Computed values

According to PET-OMat-S (machine-learned potential), Ta3Ir3Ge2Si (space group P-62m) has a G_VRH of 95.03 GPa, a Hill Young's modulus E_H of 251.6 GPa, a C11 of 390.3 GPa, a C12 of 178.4 GPa, a C13 of 172.6 GPa and a C33 of 322.7 GPa.
According to PBEsol+SOC, orthorhombic LaPdAl intermetallic (space group Pnma) (at the lattice parameters of GdPdAl) has a DOS near E_F (about ±0.4 eV) of 0.497 states/eV per atom.
According to r2SCAN, hexagonal Ti2RuC (titanium ruthenium carbide) (space group P63/mmc) (remark: without LO-TO splitting) has a top zone-centre optical mode of 599 cm-1.
At the r2SCAN level, triclinic PbSnTe2 (lead tin telluride) (space group P-1) (chemically ordered, P-1) shows a formation energy per atom of -0.39 eV/atom.